First-principles data

rhombohedral Tl4Ce3MnS8 (#166) | HSE06 | calculated band gap: 0.00 eV
triclinic BaAu2SnSe3S (#1) | HSE06 | calculated band gap: 1.33 eV
tetragonal Nd2CdGe2 (#127) | r2SCAN (remark: 4f levels left out) | calculated band gap: 0.00 eV
monoclinic Eu3(SeO3)2Cl2 (#5) | HSE06 | calculated band gap: 2.48 eV